Simulation summary

When C2H4Sb4 (space group Cc) is calculated with r2SCAN+rVV10, the calculated energy band gap is 1.00 eV.